First-principles data

At the r2SCAN level, a freestanding [100]-oriented nanowire, 0.61 nm in diameter, of nickel silicide NiSi2 (Fm-3m, #225) (Ni4Si8 per period, 12 atoms in total) (remark: partly reconstructed from the ideal cut; magnetic here, unlike the bulk, perhaps spuriously; another spin state competes) shows a largest atomic magnetic moment of 0.06 μB, a lowest atomic magnetic moment (negative if opposed to the largest) of 0.00 μB and a net sum of the atomic magnetic moments (per 12-atom cell) of 0.22 μB.

At the PBEsol level, a free-standing 0.93 nm diameter [110] nanowire of CoAl (Pm-3m) (24 atoms per repeat, as Al12Co12) shows a largest atomic magnetic moment of 1.03 μB, a lowest atomic magnetic moment (negative if opposed to the largest) of -0.02 μB and a net sum of the atomic magnetic moments (per 24-atom cell) of 6.44 μB.

According to r2SCAN, a freestanding [0001]-oriented nanowire, 0.46 nm in diameter, of Os (P6_3/mmc, #194) (5-atom repeat unit) (remark: the relaxation wasn't fully converged; magnetic here, unlike the bulk, perhaps spuriously; functionals differ widely on its moments; a lower magnetic state may have been missed) has a largest atomic magnetic moment of 0.93 μB, a lowest atomic magnetic moment (negative if opposed to the largest) of -0.04 μB and a net sum of the atomic magnetic moments (per 5-atom cell) of 1.19 μB.

According to PBEsol, (0001) cleavage through a layer of substitutional Ti on Co sites in Co (P6_3/mmc, #194) (4.78 Ti atoms/nm² (1 per 4 primitive surface cells), charge-neutral supercell, cleaved between atomic layers 1.98 Å apart) has a largest atomic magnetic moment (at a rigid opening of 2.2 Å) of 1.79 μB and a largest atomic magnetic moment (rigidly separated, far apart) of 1.78 μB.

According to PBEsol on rescaled r²SCAN geometries, a free-standing 1.76 nm thick (111) film of Rh (Fm-3m) (8 atomic layers, with 8 N atoms/nm² adsorbed in an ordered layer on the top face) (remark: functionals differ widely on its moments) has a largest atomic magnetic moment of 0.00 μB.

At the r2SCAN level, an unsupported (100) film with a thickness of 1.1 nm, made of cobalt silicide CoSi (P2_13, #198) (20-atomic-layer slab, Co/Si termination on both sides, each cut 0.87 Å above the adjacent Co/Si layer) (remark: magnetic here, unlike the bulk, perhaps spuriously; functionals differ widely on its moments) shows a largest atomic magnetic moment of 0.85 μB, a lowest atomic magnetic moment (negative if opposed to the largest) of -0.19 μB and a net sum of the atomic magnetic moments (per 20-atom cell) of 2.74 μB.

According to r2SCAN, a free-standing 1.1 nm thick (100) film of Mo (Im-3m) (7 atomic layers, with 10.1 Cl atoms/nm² adsorbed in an ordered layer on the top face) (remark: its moments are unsure; a lower magnetic state may have been missed) has a largest atomic magnetic moment of 0.00 μB.

At the r2SCAN level, an unsupported (001) film with a thickness of 0.32 nm, made of rhodium silicide RhSi (Pnma, #62) (atomic layers: 4, termination: Si on Rh (both surfaces), as-cut outer layer spacing: 0.93 Å) (remark: the relaxation wasn't fully converged; magnetic here, unlike the bulk, perhaps spuriously; functionals differ widely on its moments) shows a largest atomic magnetic moment of 0.31 μB, a lowest atomic magnetic moment (negative if opposed to the largest) of 0.11 μB and a net sum of the atomic magnetic moments (per 4-atom cell) of 0.84 μB.

According to RPBE on rescaled r²SCAN geometries, an unsupported (110) film with a thickness of 1.9 nm, made of RuAl intermetallic (Pm-3m, #221) (slab of 9 atomic layers, ordered O adlayer (7.9 atoms/nm²) on the top surface) (remark: functionals differ widely on its moments) has a largest atomic magnetic moment of 0.00 μB.

At the r2SCAN level, an unsupported (111) film with a thickness of 0.67 nm, made of Ir (Fm-3m, #225) (slab of 3 atomic layers, ordered O adlayer (7.8 atoms/nm²) on the top surface) (remark: magnetic here, unlike the bulk, perhaps spuriously; functionals differ widely on its moments) shows a largest atomic magnetic moment of 0.24 μB, a lowest atomic magnetic moment (negative if opposed to the largest) of 0.02 μB and a net sum of the atomic magnetic moments (per 7-atom cell) of 0.72 μB.

At the PBEsol on rescaled r²SCAN geometries level, a free-standing 0.7 nm thick (10-10) film of Ru (P63/mmc) (6 atomic layers, both faces Ru-terminated and cut 0.78 Å above the next layer) (remark: functionals differ widely on its moments) shows a largest atomic magnetic moment of 0.00 μB.

According to RPBE on rescaled r²SCAN geometries, a freestanding [111]-oriented nanowire, 1.24 nm in diameter, of Ta (Im-3m, #229) (19-atom repeat unit) (remark: functionals differ widely on its moments) has a largest atomic magnetic moment of 0.00 μB.